With r2SCAN+D3(BJ), we obtain for AsSe₂ in C2/m, #12 an atomic volume of 25.4 A^3/atom.
Calculations on Ti₄RuAu in P4/mmm, #123 (+3.6% uniaxial strain along [001]) with PET-OMat-S (machine-learned potential) yield an atomic volume of 16.5 A^3/atom.
Calculations on Zr₂Ru₃PtSi₂Ge in Amm2, #38 with PBEsol yield an atomic volume of 15.2 A^3/atom.
With WC, we obtain for Sr₄BaS₅ in I4/mmm, #139 an atomic volume of 27.9 A^3/atom.
With r2SCAN, we obtain for Pb₂Sn₂HgS₅ in Cm, #8 (+1% biaxial strain in the (001) plane) an atomic volume of 26.2 A^3/atom.
With PET-OMat-S (machine-learned potential), we obtain for In₅N₂Sb₃ in Imm2, #44 (at 2 GPa) an atomic volume of 23.4 A^3/atom.
With WC, we obtain for SrY₄Ag₅ in P4/mmm, #123 an atomic volume of 23.9 A^3/atom.
Calculations on Si₃GeC₂ in Cmc2₁, #36 with PBEsol yield an atomic volume of 13.2 A^3/atom.
Calculations on Ag₇Ga₃ in C2/m, #12 with HSE06 yield an atomic volume of 17.3 A^3/atom.
Calculations on Fe₃PtNi₁₂ in P4/mmm, #123 with HSE06 yield an atomic volume of 11.5 A^3/atom.
With HSE06, we obtain for Sr₄ZnCdPb₄O₂S₁₂ in P4̄, #81 an atomic volume of 26.5 A^3/atom.
With PBEsol, we obtain for Sc3IrO6 in R-3 (+1% biaxial strain in the (0001) plane) an atomic volume of 11.6 A^3/atom.